DFT results

| Formula | Space group | System | Functional | Result |
|---|---|---|---|---|
| AuBaSbSe3 | P21/m | cadmium-for-antimony substitution, 1 of 4 replaced | rMS-RPBEl | density of states within about 0.4 eV of the Fermi energy 0.108 states/eV per atom |
| CoNi2PdTe6 | R3 | - | GAM | density of states within about 0.4 eV of the Fermi energy 0.691 states/eV per atom |
| Ti3Pt | Pm-3n | Si substituting for Pt, 1 in 8 | r2SCAN | density of states within about 0.4 eV of the Fermi energy 1.111 states/eV per atom |
| B2 YIn | Pm-3m | - | HSE06 | density of states within about 0.4 eV of the Fermi energy 0.441 states/eV per atom |
| SrAg8Ga4 | P-1 | - | r2SCAN | density of states within about 0.4 eV of the Fermi energy 0.286 states/eV per atom |
| L12 Ir3Ti | Pm-3m | zirconium-for-titanium substitution, 1 of 8 replaced | PBEsol | density of states within about 0.4 eV of the Fermi energy 0.726 states/eV per atom |
| Au10SrZn2 | P-1 | - | r²SCAN+D3(BJ)-ATM+SOC | density of states within about 0.4 eV of the Fermi energy 0.281 states/eV per atom |
| La9In3C2 | P-3m1 | - | HSE06 | density of states within about 0.4 eV of the Fermi energy 0.596 states/eV per atom |
| CuNi2TeO6 | R3 | neutral Ni vacancy (site 2 of 2), 40-atom cell | PBEsol+U | density of states within about 0.4 eV of the Fermi energy 0.192 states/eV per atom; spin polarisation in the vicinity of the Fermi level 16.76 %; total spin magnetic moment of the cell 4.346 Bohr magnetons; maximum spin magnetic moment on a single atom 1.735 Bohr magnetons |
| Ga2SbZr5 | Fmmm | neutral gallium on the antimony site, 32-atom simulation cell | r2SCAN | density of states within about 0.4 eV of the Fermi energy 1.084 states/eV per atom |
| LaYNiCu | Amm2 | neutral Y vacancy, 24-atom cell | r²SCAN+rVV10 | density of states within about 0.4 eV of the Fermi energy 0.771 states/eV per atom |
| NbWIr6 | P-6m2 | neutral Ir vacancy (site 1 of 2), 24-atom cell | PBEsol | density of states within about 0.4 eV of the Fermi energy 0.496 states/eV per atom |
| CoIr3La2Si4 | P-4m2 | barium-for-lanthanum substitution, 1 of 6 replaced | vdW-DF2 | density of states within about 0.4 eV of the Fermi energy 0.523 states/eV per atom |
| Ga12TiY3 | P4/mmm | neutral gallium vacancy (site 2 of 5), 32-atom simulation cell | r²SCAN+D3(BJ) | density of states within about 0.4 eV of the Fermi energy 0.357 states/eV per atom |
| Mg3ScZr2 | C2/m | neutral Mg vacancy (next to 6 Mg, 4 Sc and 2 Zr), 36-atom cell | PBEsol | density of states within about 0.4 eV of the Fermi energy 0.953 states/eV per atom |
| NiSiZr | Imm2 | niobium-for-zirconium substitution (site 1 of 2), 1 of 8 replaced | rev-vdW-DF2 | density of states within about 0.4 eV of the Fermi energy 0.576 states/eV per atom |
| Pd2Y3 | R-3 | hafnium-for-yttrium substitution (10-fold site), 1 of 18 replaced | HSE06 | density of states within about 0.4 eV of the Fermi energy 0.798 states/eV per atom |
| LaMnNSi | P4/nmm | - | PBEsol | density of states within about 0.4 eV of the Fermi energy 0.464 states/eV per atom; spin polarisation in the vicinity of the Fermi level 24.61 %; maximum spin magnetic moment on a single atom 1.508 Bohr magnetons |
| AlB2-type B2Sc | - | gallium-for-scandium substitution, x_Ga = 12.5% | LDA | density of states within about 0.4 eV of the Fermi energy 0.298 states/eV per atom |
| Ba2CuPoO6 | Fm-3m | - | r²SCAN+D3(BJ) | density of states within about 0.4 eV of the Fermi energy 0.258 states/eV per atom |
| Al2Cu2FeHf2Pd | Pmm2 | - | r2SCAN | density of states within about 0.4 eV of the Fermi energy 0.429 states/eV per atom; maximum spin magnetic moment on a single atom 1.959 Bohr magnetons |
| TiPdNi2Ge2 | P4mm | Zn substituting for Ge (next to 4 Ni, 4 Pd and 1 Ti), 1 in 8 | PBEsol | density of states within about 0.4 eV of the Fermi energy 0.889 states/eV per atom; total spin magnetic moment of the cell 0.000 Bohr magnetons; maximum spin magnetic moment on a single atom 0.000 Bohr magnetons |
| GeSb3Si2Te9 | Cm | - | r²SCAN+rVV10 | density of states within about 0.4 eV of the Fermi energy 0.401 states/eV per atom |
| Fe2PtNi | I4/mmm | - | r2SCAN | density of states within about 0.4 eV of the Fermi energy 0.593 states/eV per atom; spin polarisation in the vicinity of the Fermi level -58.01 %; maximum spin magnetic moment on a single atom 3.130 Bohr magnetons |
| Cd4SnS5 | I4/mmm | - | r2SCAN | density of states within about 0.4 eV of the Fermi energy 0.087 states/eV per atom |
| LaPRh | I41md | yttrium-for-lanthanum substitution, 1 of 10 replaced | PBEsol | density of states within about 0.4 eV of the Fermi energy 0.569 states/eV per atom |
| CuS4Zr2 | I41/amd | gold-for-copper substitution, 1 of 4 replaced | WC | density of states within about 0.4 eV of the Fermi energy 0.386 states/eV per atom |
| SrSi6 | Cmcm | - | r²SCAN-L | density of states within about 0.4 eV of the Fermi energy 0.288 states/eV per atom |
| BaPdGa | P63/mmc | Sr substituting for Ba, 25% Sr | r2SCAN | density of states within about 0.4 eV of the Fermi energy 0.730 states/eV per atom |
| Al2Mg3Pd4 | P-3m1 | - | PBEsol | density of states within about 0.4 eV of the Fermi energy 0.375 states/eV per atom |
| Co2Hf3Ni2Si5 | Pmm2 | neutral silicon on the cobalt site (next to 2 Hf and 6 Si), 24-atom simulation cell | r2SCAN | density of states within about 0.4 eV of the Fermi energy 0.212 states/eV per atom |
| GaNiSc2 | P4/mmm | - | PBEsol | density of states within about 0.4 eV of the Fermi energy 0.644 states/eV per atom |